Computed values

V2CN in R-3m was studied in DFT-PBE, where its net magnetization equals 0.00 μB per atom.